{"formula": "wurtzite AlN containing 33.3 at.% lutetium relative to total cations", "case": "(0001)-oriented film at -3% epitaxial strain, biaxial, one Al32Lu16N48 special quasirandom structure, uniform switching through the hexagonal layered (h-BN-type) phase", "xc": "PBEsol", "remark": "the same calculation in r2SCAN+rVV10 missed its lab check; real films switch at far lower fields", "intrinsic coercive field from max. dE/dP along the path, forward switching [MV/cm]": 38.9, "intrinsic switching field from the maximum slope of the energy path, backward [MV/cm]": 40.0}
{"formula": "an isolated pair of neutral Fe and Zr atoms", "case": "lowest electronic state found, classical scattering by the repulsive part of the potential, by centre-of-mass energy", "xc": "scalar-relativistic CCSD(T)", "remark": "not checked against measurements; a point of its curve is missing; less sure, as one determinant describes the pair poorly", "elastic momentum-transfer cross section Qm at 100 eV [Å²]": 3.51, "elastic momentum-transfer cross section Qm at 300 eV [Å²]": 2.31, "elastic momentum-transfer cross section Qm at 1000 eV [Å²]": 1.34, "elastic momentum-transfer cross section Qm at 3000 eV [Å²]": 0.699}
{"formula": "amorphous SiO2 with 4.1×10¹⁴ OH/cm²", "case": "inhibitor layer of acetic acid (bound by AcOH + OH* → C2H3O2* + H2O), 1.45 nm² surface unit cell, packing density 0.7 molecules/nm²", "xc": "r²SCAN+rVV10", "remark": "one patch of a glass that a learned potential made; the slab has a lower form", "average O-Si distance in the surface bonds [Å]": 1.66, "mean qB of the largest adsorbed fragment of each molecule [e]": -0.82, "inhibitor-induced change in the dipole moment of the cell, relative to the uninhibited surface, positive if its positive end points away from the surface [e Å]": 0.02}
{"formula": "Si dangling bond with two N and one O back bonds near the Si(001)/Si2N2O interface", "case": "3.5 Å into the amorphous Si2N2O from interface 1, total charge 0, reaction: Si• + HCl → Si-Cl + H", "xc": "HISS", "remark": "one path at one site in one model; an end point may not be fully relaxed; not checked against measurements", "E(separated products) − E(separated reactants) [eV]": 0.87}
{"formula": "interstitial hydrogen in amorphous indium gallium zinc oxide (In:Ga:Zn = 4:1:1)", "case": "sample-averaged", "xc": "DD-PBE0", "remark": "a learned potential made the glass; not checked against measurements", "level depth EC − ε(+1/-1) with each charge at its own most stable site (charge -1 limited to the hydride form) [eV]": -0.77}
{"formula": "tetragonal WSi2 (tungsten disilicide)", "sg": "I4/mmm, No. 139", "case": "suspended (110)-oriented film, 0.68 nm in thickness,, 3-atomic-layer film with current flowing along [1-10] at 300 K", "xc": "PBEsol + non-self-consistent spin-orbit coupling on rescaled r²SCAN geometries", "remark": "not checked against measurements", "ballistic conductance per unit width at E − EF = -0.2 eV [G₀/nm]": 7.40, "ballistic conductance per unit width at E − EF = -0.1 eV [G₀/nm]": 7.58, "ballistic conductance per unit width at E − EF = +0.1 eV [G₀/nm]": 4.49, "ballistic conductance per unit width at E − EF = +0.2 eV [G₀/nm]": 3.91}
{"formula": "phosphosilicate glass with one P to eight Si (modelled as Si32P4O74)", "case": "reaction P-O + HCl → P-Cl + H-O of one molecule with one P-O bond, at one 1.6 Å bond picked for a low transition state, with the attacked P bonded to 4 O, and the leaving O to 2 P at an angle of 133° to the bond", "xc": "r²SCAN+rVV10", "remark": "this method missed its lab check on reaction energies; the glass is a bond-switching model", "ΔrG at 25 °C and gas partial pressures of 1 bar each [eV]": 1.34, "ΔrG at 400 °C and gas partial pressures of 1 bar each [eV]": 1.94, "ΔrG at 900 °C and gas partial pressures of 1 bar each [eV]": 2.72}
{"formula": "clean W(110) surface", "case": "dichlorobis(cyclopentadienyl)hafnium adsorbed on a full inhibitor layer of acetic acid (bound by AcOH → C2H3O2* + ½ H2; 7.4 per nm²), 1.48 nm² surface unit cell", "xc": "optB88-vdW//r²SCAN+rVV10", "remark": "not checked against measurements", "adsorption energy for molecular (undissociated) adsorption, negative if favourable [eV]": -0.66}
{"formula": "Si(100)-(2×1), with one H on each dimer atom", "case": "etch step (*Ge)2(*SiH)SiF + HF(g) + H2O(g) → (*Ge)(*SiH)SiF2 + *GeH + H2O(g) (HF breaking the Si-Ge back bond, with H2O as the proton's relay; Ge in place of two of the site's Si neighbours), 1.18 nm² cell", "xc": "rev-vdW-DF2//r²SCAN+rVV10", "remark": "r2SCAN+rVV10 missed its lab check on barriers; a higher saddle may lie on the way; the saddle covers only a later part of the step; the saddle covers only part of the step", "reverse barrier from the adsorbed products [eV]": 1.14}
{"formula": "*CH3N(C)CH2CN(CH3)CH3 → *CH3N(C)CH2CN(CH2)CH3 + *H over Ni(111)", "xc": "harmonic transition-state theory on rev-vdW-DF2", "remark": "this method missed its lab check on barriers", "log10(kf/s⁻¹) at 200 °C": 6.3, "log10(kf/s⁻¹) at 300 °C": 7.6, "log10(kf/s⁻¹) at 400 °C": 8.5, "log10 of the reverse rate constant in s⁻¹ at 300 °C, per site at unit coverages": 5.8}
{"formula": "anion dissociation (MoF4⁻ → MoF3 + F⁻, gas phase)", "xc": "ωB97M-V//ωB97X-D3(BJ)", "remark": "not checked against measurements", "dissociation energy D_0 [eV]": 3.60}
{"formula": "pair of neutral H and Ir atoms in vacuum", "case": "lowest state identified, atoms colliding head-on, vs. initial relative kinetic energy", "xc": "scalar-relativistic Hartree-Fock", "remark": "not checked against measurements", "apsis of the collision at 300 eV [Å]": 0.3739, "apsis of the collision at 1000 eV [Å]": 0.2244, "apsis of the collision at 3000 eV [Å]": 0.1307}
{"formula": "gas-phase ion-pair formation e⁻ + MoCl4(NCMe) → MoCl3(NCMe)⁺ + Cl⁻ + e⁻", "case": "NCMe: acetonitrile", "xc": "B2GP-PLYP-D3(BJ)//ωB97X-D3(BJ)", "remark": "not checked against measurements", "thermochemical threshold at 0 K [eV]": 6.88}
{"formula": "InCl3 on hydroxylated α-Al2O3(0001) with 15.3 bridging OH per nm²", "case": "molecular adsorption, coverage 0.73 nm⁻²", "xc": "r²SCAN+rVV10", "remark": "not checked against measurements; counts from the monomer, though the vapour can be largely dimers", "energy of adsorption, negative when adsorption is favorable [eV]": -2.54}
{"formula": "pair of neutral Li and Zr atoms in vacuum", "case": "lowest state identified, atoms colliding head-on, vs. initial relative kinetic energy", "xc": "scalar-relativistic CCSD(T)", "remark": "not checked against measurements", "apsis of the collision at 1000 eV [Å]": 0.3107, "apsis of the collision at 3000 eV [Å]": 0.1783}
{"formula": "an isolated pair of neutral He and Ba atoms", "case": "lowest electronic state found, classical scattering by the repulsive part of the potential, by centre-of-mass energy", "xc": "scalar-relativistic PBE0", "remark": "not checked against measurements", "elastic momentum-transfer cross section Qm at 100 eV [Å²]": 2.04, "elastic momentum-transfer cross section Qm at 300 eV [Å²]": 1.01, "elastic momentum-transfer cross section Qm at 1000 eV [Å²]": 0.394, "elastic momentum-transfer cross section Qm at 3000 eV [Å²]": 0.147}
{"formula": "gas-phase DI process e⁻ + Pt(C2H4)(CO)3 → 2e⁻ + Pt(CO)3⁺ + C2H4", "xc": "PBE0-D3(BJ)//ωB97X-D3(BJ)", "remark": "not checked against measurements", "thermochemical threshold at 0 K [eV]": 8.97}
{"formula": "reaction SiF4(g) + SiH4(g) → SiH3SiF3(g) + HF(g)", "xc": "ωB97X-D3(BJ)", "first reactant's reacting Si–F bond length [Å]": 1.57, "Mayer bond order of the reacting Si-F bond in the first reactant": 1.20, "first reactant's Hirshfeld charge on silicon [e]": 0.69, "separation between the H and Si atoms of the second reactant's reacting bond [Å]": 1.48, "second-reactant Mayer bond order for the H–Si bond that undergoes reaction": 0.96}
{"formula": "free-standing (-101) slab of monoclinic (P21/c) Hf0.5Zr0.5O2 with 5 cation layers", "case": "interleaved Hf and Zr atomic planes, adsorbate-free", "xc": "r²SCAN on r²SCAN+rVV10 geometries", "remark": "not checked against measurements", "specific surface energy (mean of both faces) [J m-2]": 1.53, "energy difference E − Em (m: bulk monoclinic P21/c phase) [meV per cation]": 670.3, "absolute value of the vacuum-level discontinuity across the film [eV]": 0.05}
{"formula": "gas-phase reaction WF3 → WF2 + F", "xc": "a collision-limit estimate on r²SCAN-D4//PBE0-D3(BJ)", "remark": "not checked against measurements; spin-orbit coupling is treated only roughly; a ground state's spin is unsure", "log10 of the upper-bound first-order rate constant (s⁻¹) in the high-pressure limit at 200 °C": -47.8, "log10 of the upper-bound first-order rate constant (s⁻¹) in the high-pressure limit at 300 °C": -36.8, "log10 of the upper-bound first-order rate constant (s⁻¹) in the high-pressure limit at 400 °C": -29.0}
{"formula": "the reaction Nb(CH3)Cl* → NbCl* + CH3* on Si-terminated NbSi2(10-12)", "xc": "harmonic transition-state theory on optB88-vdW//rev-vdW-DF2", "remark": "the same calculation in rev-vdW-DF2 missed its lab check on barriers", "log10(kf/s⁻¹) at 200 °C": 7.6, "log10(kf/s⁻¹) at 300 °C": 8.6, "log10(kf/s⁻¹) at 400 °C": 9.3, "log10 of the reverse rate constant in s⁻¹ at 300 °C, per site at unit coverages": 3.7}
{"formula": "aqueous-phase [Ge(C2H5O2)(OH)3]", "case": "tetrahedral, singlet, ligand bound by 1 alcohol O, protonated at alcohol O; ligand, in any protonation state: ethylene glycol", "xc": "ωB97M-V/SMD//B3LYP-D4 with 12 explicit outer waters", "total intrinsic atomic orbital (IAO) charge on the outer waters [e]": 0.06}
{"formula": "bare monoclinic HfO2(001)", "case": "etch step CCl4(g) → CCl3 (near the surface, with no covalent bond to it) + Cl (on 2 Hf), where the CCl3 is held as a cation (CCl4 breaking its C-Cl bond), 1.06 nm² cell", "xc": "RPBE//r²SCAN+rVV10", "remark": "not checked against measurements; the product is barely a minimum; the surface is metastable, as it has a lower form", "barrier height for the reverse reaction [eV]": -0.03}
{"formula": "polar orthorhombic (Pca21) ZrO2 with Ba on 6.25% of the cation sites and compensating vacancies on 3.12% of the O sites", "case": "(111) film, 0% biaxial strain, one Zr30Ba2O62 SQS", "xc": "r2SCAN", "remark": "not checked against measurements", "a [Å]": 5.332, "b lattice parameter [Å]": 5.070, "c-axis length [Å]": 5.159}
{"formula": "pair of neutral Sc and Xe atoms in vacuum", "case": "lowest electronic state found, positive when Xe carries the partial positive charge", "xc": "scalar-relativistic r²SCAN", "dipole moment at a separation of 2 Å [D]": 1.86, "dipole moment at a separation of 2.2 Å [D]": 2.55, "dipole moment at a separation of 2.4 Å [D]": 3.06, "dipole moment at a separation of 2.6 Å [D]": 3.22, "dipole moment at a separation of 2.8 Å [D]": 3.10, "dipole moment at a separation of 3 Å [D]": 2.80}
{"formula": "gaseous SnMe3(dmae)", "case": "name: (2-dimethylaminoethoxo)trimethyltin", "xc": "ωB97M-V//ωB97X-D3(BJ)", "remark": "the ion is at best metastable", "contribution of tin 5p atomic orbitals to the molecular orbital holding the excess electron in the relaxed anion [%]": 40, "contribution of tin 5s atomic orbitals to the molecular orbital holding the excess electron in the relaxed anion [%]": 19, "contribution of carbon 2p atomic orbitals to the molecular orbital holding the excess electron in the relaxed anion [%]": 14, "contribution of oxygen 2p atomic orbitals to the molecular orbital holding the excess electron in the relaxed anion [%]": 11, "contribution of hydrogen 1s atomic orbitals to the molecular orbital holding the excess electron in the relaxed anion [%]": 5, "contribution of carbon 2s atomic orbitals to the molecular orbital holding the excess electron in the relaxed anion [%]": 4}
{"formula": "one He atom on free-standing monolayer h-BN with a six-atom hole (one ring) whose 6 rim atoms each carry one H", "xc": "rev-vdW-DF2 on r²SCAN+rVV10 geometries", "remark": "r2SCAN+rVV10 missed its lab check on the few such cases measured", "physisorption energy (negative if bound) [eV]": -0.021}
{"formula": "amorphous In-Ga-Zn oxide (In:Ga:Zn = 2:2:1)", "case": "O atom (bonded to 2 In and 1 Ga at 1.81 to 2.13 Å) (the higher in coupling of 2 such), defect-free, quenched sample 3", "xc": "HSE06 on r²SCAN geometries", "remark": "such values missed their lab check; a learned potential made the glass", "¹⁷O quadrupolar coupling constant C_Q [MHz]": 5.96}
{"formula": "H adatom on Mo(110) precovered with 14.3 Si atoms per nm²", "case": "1.75 nm² surface supercell", "xc": "r²SCAN+rVV10//rev-vdW-DF2", "remark": "the same calculation in rev-vdW-DF2 missed its lab check on clean surfaces; the surface itself rearranges", "E_form (ref. H2(g)) [eV]": -0.48}
{"formula": "4H-SiC(0001) with one OH bonded to every surface silicon atom", "case": "etch step (*C)3Si(OH) + HF(g) + H2O(g) → (*C)3SiF + H2O(g) + H2O(g) (HF replacing OH, with H2O as the proton's relay), 0.98 nm² supercell", "xc": "HSE06-D3(BJ)//r²SCAN+rVV10 with a ωB97M-V cluster correction", "remark": "r2SCAN+rVV10 missed its lab check on barriers; on the hexagonally stacked one of this polytype's two terraces", "ΔE‡ relative to the adsorbed reactants [eV]": 1.62, "transition state energy ETS referenced to the free reactants [eV]": 0.70, "reverse barrier from the adsorbed products [eV]": 1.84}
{"formula": "amorphous indium zinc oxide with an atomic In:Zn ratio of 1:2", "case": "Zn atom (bonded to 4 O and 1 H; to 4 O without the defect; 1.72 Å from the defect) at an O vacancy holding two H (charge 0; as two H on metals; the missing O was bonded to 2 In and 2 Zn; nearest metals Zn at 1.9 Å, In at 2.1 Å, In at 2.2 Å, Zn at 3.0 Å and Zn at 3.3 Å)", "xc": "r2SCAN", "remark": "not checked against measurements; a learned potential made the glass; with the core hole its sign may differ", "initial-state Zn 1s core-level binding energy shift relative to the Zn average in the defect-free film [eV]": -0.16, "initial-state Zn 1s core-level shift (CLS) from the same atom's binding energy in the pristine structure [eV]": -0.14}
{"formula": "Rh(111)-supported Cu6 cluster", "case": "lowest-energy 3D or upright configuration", "xc": "PBEsol", "shortest Cu-Cu distance in the cluster [Å]": 2.32, "shortest interatomic distance to Rh in the surface [Å]": 2.48, "cluster net charge from Bader analysis [e]": 0.52, "Hirshfeld-partitioned net spin moment on the supported cluster [μ_B]": 0.0, "adhesion energy relative to the free cluster frozen in its supported geometry (positive = bound) [eV]": 10.38}